Calculated properties

formula & space group & method & mean Bader charge (Pd) [e] \\
\hline
Ti$_{5}$Pd$_{3}$ & No. 123 & DFT (r2SCAN) & -1.30 \\